Simulation summary

According to DFT-r2SCAN, hexagonal diamond Si (P63/mmc) (+2% biaxial strain in the (11-20) plane) has a softest optical mode frequency at q = 0 (negative if unstable) of 115.8 cm-1.
At the DFT-r2SCAN level, ScNbO4 (scandium niobate) (C2/c, monoclinic) shows a softest optical mode frequency at q = 0 (negative if unstable) of 121.8 cm-1, an ε∞ (isotropic average) of 5.158 and a polarization-averaged long-wavelength refractive index of 2.271.
At the DFT-PBEsol level, CoSn2 (cobalt distannide) (I4/mcm, tetragonal) (uniaxial [110] strain of -3%) shows a softest optical mode frequency at q = 0 (negative if unstable) of 103.3 cm-1.
According to DFT-HSE06, ZrRuCoGa (F-43m, cubic) has a softest optical mode frequency at q = 0 (negative if unstable) of 195.1 cm-1.
According to DFT-PBEsol, RbLiTeBr6 (P312, trigonal) (with the lattice vectors of RbLiTeCl6) has a softest optical mode frequency at q = 0 (negative if unstable) of 26.20 cm-1, an ε∞ (isotropic average) of 4.322, a polarization-averaged long-wavelength refractive index of 2.079 and a double refraction (ne − no) of -0.249.
At the PET-OMat-S (machine-learned potential) level, HfWCu4 (F-43m, cubic) shows a softest optical mode frequency at q = 0 (negative if unstable) of 105.1 cm-1.
According to DFT (LDA), Ti2HgCl4 (C2/m, monoclinic) (1.5 GPa) has a softest optical mode frequency at q = 0 (negative if unstable) of 23.62 cm-1.
According to DFT-r2SCAN, hexagonal zirconium monoxide (+1.6% strain along [1-100], no Poisson relaxation) has a softest optical mode frequency at q = 0 (negative if unstable) of 187.5 cm-1.
At the rVV10 level, In2Ga2Se3Te (Cm, monoclinic) (+2% (100) biaxial strain, out-of-plane dimension fixed) shows a softest optical mode frequency at q = 0 (negative if unstable) of 40.16 cm-1.
At the DFT-PBEsol level, MnCuGa (P63/mmc, hexagonal) shows a softest optical mode frequency at q = 0 (negative if unstable) of 66.92 cm-1.
At the DFT-PBEsol level, Mg2Cd5STe6 (R3m, rhombohedral) (-1.2% biaxial strain parallel to (0001)) shows a softest optical mode frequency at q = 0 (negative if unstable) of 15.94 cm-1.
According to DFT-r2SCAN, AgHg2AlS4 (I-42m, tetragonal) has a softest optical mode frequency at q = 0 (negative if unstable) of 25.31 cm-1.
According to DFT-PBEsol, La4Se5S (Pm) has a softest optical mode frequency at q = 0 (negative if unstable) of 54.26 cm-1.
At the DFT-r2SCAN level, CsVAs2 (Fd-3m, cubic) shows a softest optical mode frequency at q = 0 (negative if unstable) of 19.29 cm-1.
At the DFT-PBEsol level, Pb2CdSnTe4 (R3m, rhombohedral) shows a softest optical mode frequency at q = 0 (negative if unstable) of 43.24 cm-1, a mean κ_lat (T = 300 K) of 1.017 W/(m·K), a κph(300 K) perpendicular to the c axis of 1.009 W/(m·K), a lattice thermal conductivity in the c direction at room temperature of 1.035 W/(m·K) and an isotropic average of the lattice thermal conductivity tensor at room temperature in the absence of isotopic disorder of 1.019 W/(m·K).
At the PET-OMat-S (machine-learned potential) level, LaIrSi (P4/nmm, tetragonal) shows a softest optical mode frequency at q = 0 (negative if unstable) of 97.11 cm-1.
According to DFT-PBEsol, Cr4N (Cmmm, orthorhombic) (7.5 GPa) has a softest optical mode frequency at q = 0 (negative if unstable) of 67.08 cm-1.
At the DFT-r2SCAN level, Na2H2I3Br (Fmm2, orthorhombic) shows a softest optical mode frequency at q = 0 (negative if unstable) of -25.72 cm-1, an ε∞ (isotropic average) of 3.569 and a polarization-averaged long-wavelength refractive index of 1.889.
At the MACE-MPA-0 (machine-learned potential) level, BaSrAsI (R3m) (+1.6% biaxial strain in the (11-20) plane) shows a softest optical mode frequency at q = 0 (negative if unstable) of 39.56 cm-1.
According to DFT-r2SCAN, ScCu2InO4 (P-3m1, trigonal) has a softest optical mode frequency at q = 0 (negative if unstable) of 44.65 cm-1 and a mean κ_lat (T = 300 K) of 22.05 W/(m·K).
According to r2SCAN+D3(BJ), ordered MoS1.5Te0.5 (Pm, monoclinic) has a softest optical mode frequency at q = 0 (negative if unstable) of 124.6 cm-1.
At the PET-OMat-S (machine-learned potential) level, Mn2N (dimanganese nitride) (P63/mmc, hexagonal) (4 GPa) shows a softest optical mode frequency at q = 0 (negative if unstable) of 170.2 cm-1.
According to DFT-r2SCAN, TeO3 (tellurium trioxide) (P6322, hexagonal) has a softest optical mode frequency at q = 0 (negative if unstable) of 224.1 cm-1, a mean κ_lat (T = 300 K) of 46.11 W/(m·K), a κph(300 K) perpendicular to the c axis of 33.23 W/(m·K), a lattice thermal conductivity in the c direction at room temperature of 71.88 W/(m·K) and an isotropic average of the lattice thermal conductivity tensor at room temperature in the absence of isotopic disorder of 48.08 W/(m·K).
At the MACE-MPA-0 (machine-learned potential) level, Nb4B2SnTe (P-6m2) shows a softest optical mode frequency at q = 0 (negative if unstable) of 74.98 cm-1.